Computed values

r2SCAN+rVV10 run on shorted metal-ferroelectric-metal structure of Pca2_1 Hf₀.₅Zr₀.₅O₂(001) with W(110) as top and bottom electrodes, 8 cation planes thick, ordered alloy, bcc W strained to fit the film, abrupt single-domain model, polarization counted from cubic fluorite, with 1/6 O removed for each outermost cation at its top interface, polarized away from the top interface, at the interface that the polarization points away from (remark: not checked against measurements) finished: 2D density of O(film)···W(electrode) close contacts = 16.4 per nm², closest O(film)···W(electrode) contact = 2.08 Å, average length of interfacial contacts between O atoms of the film and W atoms of the electrode = 2.18 Å, 2D density of Hf(film)···W(electrode) close contacts = 15.1 per nm², closest Hf(film)···W(electrode) contact = 2.95 Å, average length of interfacial contacts between Hf atoms of the film and W atoms of the electrode = 3.50 Å
r2SCAN+rVV10 run on short-circuited W(110)/ZrO₂(001)/W(110) capacitor with a monoclinic (P21/c) film, 8 cation planes thick, clamped to the polar phase's lattice, twofold axis a along the polar phase's long axis, bcc W strained to fit the film, abrupt single-domain model, at the wider of its two interfaces (remark: not checked against measurements; the film reconstructed here) finished: 2D density of O(film)···W(electrode) close contacts = 15.0 per nm², closest O(film)···W(electrode) contact = 2.02 Å, average length of interfacial contacts between O atoms of the film and W atoms of the electrode = 2.19 Å, 2D density of Zr(film)···W(electrode) close contacts = 32.5 per nm², closest Zr(film)···W(electrode) contact = 2.74 Å, average length of interfacial contacts between Zr atoms of the film and W atoms of the electrode = 3.39 Å